We ran LAK on r2SCAN geometries on an O atom (bonded to 2 In and 2 Ga; to 2 In and 1 Ga without the defect; 3.47 Å from the defect) at an O vacancy (charge +2; the missing O was bonded to 1 Ga and 2 Zn; nearest metals Zn at 2.4 Å, Ga at 2.5 Å, Zn at 2.7 Å, Zn at 3.0 Å and Zn at 3.4 Å) in amorphous mixed oxide of indium, gallium and zinc in the atomic proportions 5:1:3 (remark: such values missed their lab check; a learned potential made the glass; includes a lasting rearrangement of the glass) and found that its quadrupole coupling C_Q of ¹⁷O is 1.58 MHz.
We ran DFT-PBEsol on randomly placed interstitial B atoms in Ti (space group P63/mmc) (6.2 per 100 lattice sites) and found that its density is 4.69 g/cm³ and its volume change from the perfect crystal with as many sites (uncertain by 0.5 points or more) is 2.7 %.
We ran HISS on an S vacancy near the interface of amorphous HfO₂ on one-layer MoS₂ (1.5 Å into the monolayer MoS2 from interface 2, at a site bonded to 3 Mo) (remark: one site in one model; the same calculation in HSE06 missed its lab check) and found that its transition level above valence band of monolayer MoS2 (+1/0) is 0.20 eV.
We ran scalar-relativistic LDA on a neutral P atom interacting with a neutral Kr atom in vacuum (lowest electronic state found, relative to the separate atoms) (remark: not checked against measurements) and found that its interaction energy (0.2 Å apart) is 10107.5 eV, its interaction energy (0.25 Å apart) is 6236.1 eV, its interaction energy (0.3 Å apart) is 4050.3 eV, its interaction energy (0.35 Å apart) is 2769.5 eV, its interaction energy (0.4 Å apart) is 1983.6 eV and its interaction energy (0.45 Å apart) is 1469.9 eV.
We ran RPBE//r2SCAN+rVV10 on the etch step (*N)2SiF2 + HF(g) + H2O(g) → (*N)SiF3 + *NH + H2O(g) (HF breaking the Si-N back bond, with H2O as the proton's relay; once the site has reacted with 1 HF) on non-crystalline Si₃N₄ with areal densities of 4.3 fluorine atoms/nm² and 4.3 NH groups/nm² (at the Si that starts bonded to F at 1.58, F at 1.58, N at 1.72 and N at 1.74 Å, whose 1.72 Å bond breaks, 1.16 nm² cell) (remark: not checked against measurements; one patch of a glass that a learned potential made; one site of one small amorphous model; the surface is metastable, as it has a lower form) and found that its co-adsorption energy of both molecules before reaction (negative if bound) is -0.51 eV and its reaction energy (from the separated reactants to the separated products, at the best site found) is -1.19 eV.
We ran PBE0-D3(BJ) on gaseous IrF5 and found that its shortest Ir-F distance (centre to ligand) is 1.818 Å, its longest Ir-F distance (centre to ligand) is 1.877 Å, its intrinsic atomic orbital charge on the central Ir is 2.22 e and its Bader charge on the central Ir is 2.49 e.
We ran ωB97M-V//ωB97X-D3(BJ) on gaseous Sn(GeH3)Cl3 (name: trichloro(germyl)tin) and found that its change in the cation's energy on relaxing from the neutral's geometry is -0.74 eV and its change in the anion's energy on relaxing from the neutral's geometry is -1.27 eV.
We ran binary-encounter-Bethe (BEB) theory on Hartree-Fock orbitals with an ωB97M-V threshold on gaseous IrBr2 (name: iridium dibromide) (remark: not checked against measurements; Hartree-Fock's electronic state may differ from DFT's) and found that its electron-impact ionization rate coefficient (Maxwellian electrons, kT = 2 eV) is 3e-16 m³/s, its electron-impact ionization rate coefficient (Maxwellian electrons, kT = 3 eV) is 2.7e-15 m³/s, its electron-impact ionization rate coefficient (Maxwellian electrons, kT = 5 eV) is 1.8e-14 m³/s and its electron-impact ionization rate coefficient (Maxwellian electrons, kT = 10 eV) is 9.3e-14 m³/s.